Compound  Space group  Case  Functional  Remark  Result
OH-functionalized 4H-SiC(0001) with one group per top-layer Si atom  -  band of the bend of OH bonded to Si (3 modes per cell) at the reacting site before the step O-H* + SiMe3(NMe2) → O-SiMe3* + HNMe2, computational cell 1.0 nm² in area  r2SCAN+rVV10  an idealized termination  harmonic wavenumber (intensity-weighted mean) 1020 cm-1; harmonic wavenumber with D in place of H 759 cm-1
cubic diamond (carbon)  -  B on a lattice site complexed with B on a lattice site, charge 0, atom: C with 4 C at 1.54 to 1.57 Å, 2.4 Å from the defect  r2SCAN ΔSCF  such values missed their lab check  core-level C 1s binding-energy shift (relative to the perfect crystal) 0.08 eV; initial-state part of the C 1s shift (relative to the perfect crystal) 0.23 eV; final-state (screening) part of the C 1s shift (relative to the perfect crystal) -0.15 eV
HfO2  Pca21  Cu on Hf's site  DD-RSH-CAM  -  distance from the Cu atom to its nearest neighbour, O (charge -2) 1.98 Å; displacement of the Cu atom from the lattice site (charge -2) 0.25 Å; distance from the Cu atom to its nearest neighbour, O (charge -3) 2.08 Å; displacement of the Cu atom from the lattice site (charge -3) 0.31 Å
amorphous In-Ga-Zn-O (In:Ga:Zn = 2:1:2)  -  Zn atom (bonded to 4 O at 1.91 to 2.00 Å), pristine structure from quench run 1  r2SCAN  such values missed their lab check; a learned potential made the glass  quadrupole coupling C_Q of ⁶⁷Zn -17.8 MHz; field-gradient asymmetry η 0.49
Si(100)-(2×1):H with one H per dimer atom  -  reaction HfCpCl3 → Hf(C5H5)Cl2* + Cl* (opening one of the surface's Si-Si bonds; HfCpCl3 = trichloro(cyclopentadienyl)hafnium), 1.18 nm² of surface per supercell  optB88-vdW//r2SCAN+rVV10  r2SCAN+rVV10 missed its lab check on barriers  activation barrier (from the adsorbed state) 1.67 eV; transition-state energy (relative to the separated reactants) 1.04 eV
isolated system of one neutral calcium atom and one neutral gold atom  -  lowest-energy electronic solution found, vs. two non-interacting atoms  scalar-relativistic Hartree-Fock  not checked against measurements  interaction energy (0.3 Å apart) 9012.8 eV; interaction energy (0.35 Å apart) 6059.2 eV; interaction energy (0.4 Å apart) 4179.5 eV; interaction energy (0.45 Å apart) 2952.9 eV; interaction energy (0.5 Å apart) 2142.1 eV; interaction energy (0.6 Å apart) 1204.9 eV
gas-phase reaction MoOCl → MoO + Cl  -  -  CCSD(T)//PBE0-D3(BJ)  -  reaction enthalpy at 298 K 462.1 kJ/mol
gaseous Ir(dmae)  -  name: (2-dimethylaminoethoxo)iridium  PBE0-D3(BJ)//ωB97X-D3(BJ)  -  electronic energy of the triplet relative to the singlet 0.25 eV
the gas-phase dissociative electron attachment e⁻ + RhFCl → RhF + Cl⁻  -  -  r2SCAN-D4//ωB97X-D3(BJ)  not checked against measurements; an electronic state is unsure  thermochemical threshold energy at 0 K 0.19 eV
(110) surface of molybdenum with a 2×1 superstructure of oxygen in threefold hollows at half-monolayer coverage  -  N atom (bonded to H and 2 C) of intact adsorbed imidazole, surface concentration Γ = 0.89 nm⁻²  r2SCAN ΔSCF on r2SCAN+rVV10 geometries  its lab check passed, but had no case like this; at best metastable, as a reacted form is lower  core-level N 1s binding energy (from the Fermi level, calibrated to one measured line) 401.28 eV
monoclinic HfO2, space group P21/c, doped with magnesium (3.12% of cation sites) and containing 1.56% compensating oxygen vacancies  -  coherent with the (001) plane of the polar phase at -2% biaxial strain, in its own most stable orientation, one SQS supercell (Hf31MgO63)  r2SCAN  not checked against measurements  energy relative to the polar Pca21 film -49.5 meV per formula unit
gaseous TiF4(C2H4)  -  name: (ethylene)tetrafluorotitanium  ωB97M-V//ωB97X-D3(BJ)  -  C 2p share of the orbital emptied by vertical ionization 88 %; F 2p share of the orbital emptied by vertical ionization 8 %; root-mean-square radius of the orbital emptied by vertical ionization 1.5 Å
isolated system of one neutral oxygen atom and one neutral thallium atom  -  lowest-energy electronic solution found, vs. two non-interacting atoms  scalar-relativistic LDA  not checked against measurements; lacks spin-orbit coupling, which matters here  interaction energy (0.8 Å apart) 192.0 eV; interaction energy (0.9 Å apart) 116.6 eV; interaction energy (1 Å apart) 71.05 eV; interaction energy (1.1 Å apart) 42.06 eV; interaction energy (1.2 Å apart) 23.65 eV; interaction energy (1.3 Å apart) 12.04 eV
Sc-doped wurtzite GaN with Sc on 16.7% of cation sites  -  (0001) film, equibiaxial strain -2%, one SQS realization, cell contents Ga40Sc8N48  PBEsol  the same calculation in r2SCAN+rVV10 missed its lab check  optical permittivity perpendicular to c 5.95; optical permittivity along c 6.23
isolated system of one neutral silicon atom and one neutral manganese atom  -  lowest-energy electronic solution found, vs. two non-interacting atoms  scalar-relativistic ωB97M-V  not checked against measurements  interaction energy (1 Å apart) 60.87 eV; interaction energy (1.1 Å apart) 38.12 eV; interaction energy (1.2 Å apart) 24.52 eV; interaction energy (1.3 Å apart) 15.62 eV; interaction energy (1.4 Å apart) 9.850 eV; interaction energy (1.5 Å apart) 6.064 eV
one Al atom on free-standing graphene with a single C vacancy under 2% biaxial tensile strain  -  -  r2SCAN+rVV10  this method missed its lab check  binding energy (at its deepest site, against the free atom, positive if bound) 6.18 eV; energy relative to the free atom (at the transition state for passing through) -5.62 eV; energy relative to bulk Al (at its deepest site) -2.45 eV; energy relative to bulk Al (at the transition state for passing through) -1.89 eV; energy relative to an adatom on the pristine sheet (at its deepest site) -4.94 eV; energy relative to an adatom on the pristine sheet (at the transition state for passing through) -4.38 eV
an extra F atom in amorphous TiSi  -  mean over cells, without zero-point energy  r2SCAN  not checked against measurements; a saddle's energy may be too low, if the glass itself settled; for H in metallic glasses such barriers are mostly above the measured ones; a learned potential made the glass  activation energy of permeation (per atom, from F2 gas) -1.37 eV
gas-phase reaction Ru(iPr-amd)2 + H2O → Ru(OH)(iPr-amd) + HiPr-amd  -  iPr-amd: N,N'-diisopropylacetamidinato  transition-state theory on PBE0-D3(BJ)  not checked against measurements; the saddle lies below the separated products; the barrier from the reactants' complex may be much higher  log10 of the rate per molecule in s⁻¹ under 100 Pa of the co-reactant (200 °C) -1.7; log10 of the rate per molecule in s⁻¹ under 100 Pa of the co-reactant (300 °C) 0.4; log10 of the rate per molecule in s⁻¹ under 100 Pa of the co-reactant (400 °C) 1.9
interstitial O in amorphous Ga-Zn oxide (Ga:Zn = 5:1)  -  at a site where it rests at charge 0 as a peroxide ion, with O bonded to Ga at 1.84 Å, and O bonded to Ga at 1.87 Å, Ga at 1.93 Å, Fermi level at the conduction band minimum, against ½O2  HSE06  a learned potential made the glass; not checked against measurements, and a related check on crystals missed; one site in one model  formation energy (charge 0) 1.36 eV; formation energy (charge -2) -1.93 eV
wurtzite gallium nitride  P63mc, hexagonal  substitutional Al on the Ga site complexed with H at an interstitial site, lowest-energy structure taken separately for each charge  HSE06  not checked against measurements  change in formation energy at a hydrostatic volume change of -1.5% (charge -1, Fermi level at the valence band top) 31 meV; change in formation energy at a hydrostatic volume change of +1.5% (charge -1, Fermi level at the valence band top) -32 meV; change in formation energy at -2% biaxial strain in the (001) plane (charge -1, Fermi level at the valence band top) -84 meV; change in formation energy at +2% biaxial strain in the (001) plane (charge -1, Fermi level at the valence band top) -88 meV; change in formation energy at -1% strain under uniaxial stress along [100] in the most favourable orientation (charge -1, Fermi level at the valence band top) -52 meV; change in formation energy at +1% strain under uniaxial stress along [100] in the most favourable orientation (charge -1, Fermi level at the valence band top) -33 meV
wurtzite aluminum nitride  P63mc, hexagonal  C at an interstitial site, charge +1, spin 1/2, about Cs symmetry, nucleus: Al with 4 N at 1.84 to 1.91 Å, 1.91 Å from the atom with the most spin  DD-PBE0 on HSE06 geometries  the isotropic part lacks core polarization  isotropic ²⁷Al hyperfine coupling a -8.94 MHz; axial ²⁷Al hyperfine coupling b (A∥ = a + 2b) 0.76 MHz
the gas-phase dissociative electron attachment e⁻ + GaMe(OiPr) → GaMe + OiPr⁻  -  -  PBE0-D3(BJ)//ωB97X-D3(BJ)  not checked against measurements  thermochemical threshold energy at 0 K 0.68 eV
low-density a-InGaZnO4 (ρ = 5.24 g/cm³)  -  Zn atom (bonded to 4 O; 2.36 Å from the defect) at interstitial H (charge +1; as a hydroxyl; nearest metals Ga at 2.4 Å, Zn at 2.4 Å, In at 3.1 Å, Ga at 3.3 Å and Ga at 3.3 Å)  r2SCAN  not checked against measurements; a learned potential made the glass; without the cell's charged background, about 0.2 eV higher per unit of positive charge; with the core hole its sign may differ  initial-state Zn 1s binding-energy shift (relative to its element's mean in the defect-free film) 0.32 eV; initial-state Zn 1s binding-energy shift (relative to the same atom without the defect) 0.29 eV
aqueous conversion of [Hg(NH3)(H2O)5]²⁺ (distorted octahedral, singlet) to [Hg(NH3)(H2O)]²⁺ (linear, singlet)  -  H₂O(l) used to balance the equation  PBE0-D3(BJ)/SMD//B3LYP-D4 with no outer waters  not checked against measurements  standard Gibbs energy change at 25 °C 4.0 kJ/mol
a-Al2O3 slab with 7.2 surface OH per nm²  -  reaction O-H* + MoOCl4 → O-MoOCl3* + HCl at a full inhibitor layer of aniline (bound by aniline + OH* → C6H6N* + H2O; 4.5 per nm²), in-plane cell area 1.11 nm², pressure of the gas 10 Pa  transition-state theory on HSE06-D3(BJ)//r2SCAN+rVV10  not checked against measurements; from a constrained structure, not a true saddle; its electronic state is in doubt; one patch of a glass that a learned potential made; the adsorbed precursor is ionized, so this holds only at about one per cell; the slab has a lower form; with estimated vibrations  log10 of the net rate per site in s⁻¹, ignoring competing reactions (250 °C) -21.9; log10 of the net rate per site in s⁻¹, ignoring competing reactions (400 °C) -17.1; log10 of the net rate per site in s⁻¹, ignoring competing reactions (550 °C) -14.1
CdS  P63mc  Ag on Cd's site at the I2 stacking fault on (0001), charge -1  PBEsol on r2SCAN geometries  not checked against measurements  segregation energy (on the site nearest the fault plane, negative if bound, from the side of the polar fault on which the guest's energy is lower) 0.021 eV; segregation energy (on the lowest site near the fault, negative if bound, from the side of the polar fault on which the guest's energy is lower) -0.001 eV
amorphous In-Ga-Zn-O (In:Ga:Zn = 5:1:6)  -  O atom (neighbours Zn at 2.00 Å (which has 5 O), In at 2.16 Å (6 O), In at 2.20 Å (6 O), In at 2.21 Å (6 O); 3.61 Å from the defect) at an O vacancy holding one H (charge -1; as H on metal; the missing O was bonded to 4 In; nearest metals In at 1.7 Å, In at 2.2 Å, In at 2.3 Å, In at 2.6 Å and In at 3.7 Å)  HSE06 on r2SCAN geometries  such values missed their lab check; a learned potential made the glass; it may ionize in a larger cell; metals trap two of the electrons, and in HSE06 such forms are almost never as stable as charge +1  quadrupole coupling C_Q of ¹⁷O 2.64 MHz; field-gradient asymmetry η 0.06
Br atom loss from gaseous MoBr2(CO)2 to form MoBr(CO)2  -  -  PBE0-D3(BJ)//ωB97X-D3(BJ)  not checked against measurements; a ground state's spin is unsure  bond dissociation energy at 0 K 3.48 eV
elementary step SiH3OC(CH3)(CHC(CH3)(O))* → SiH2OC(CH3)(CHC(CH3)(O))* + H* over the Pt(111) slab  -  -  r2SCAN+rVV10//rev-vdW-DF2  the same calculation in rev-vdW-DF2 missed its lab check; a lower, chelated state may have been missed; it probably has a faster way to split; the saddle is mainly another motion than the bond's breaking; the top lies below the separated reactants or products  activation barrier from the adsorbed reactant -0.02 eV
gas-phase dissociative ionization e⁻ + Mo(cod)(CO)4 → Mo(cod)(CO)3 + CO⁺ + 2 e⁻  -  cod: 1,5-cyclooctadiene  ωB97M-V//ωB97X-D3(BJ)  not checked against measurements  thermochemical threshold energy at 0 K 15.73 eV
polar orthorhombic (Pca21) Hf0.5Zr0.5O2 with Al on 6.25% of the cation sites and compensating vacancies on 1.56% of the O sites  -  (111) film at +1% biaxial strain, one quasi-random Hf15Zr15Al2O63 cell, uniform polarization reversal with oxygen crossing the cation planes, through Pbcm  r2SCAN+rVV10  -  volume per cation site (at the transition state) 33.00 Å³; theoretical band gap (at the transition state) 3.78 eV
aqueous [TeO2F2(OH)2]²⁻  -  octahedral, singlet  B3LYP-D4/C-PCM with no outer waters  -  highest harmonic wavenumber 3748 cm-1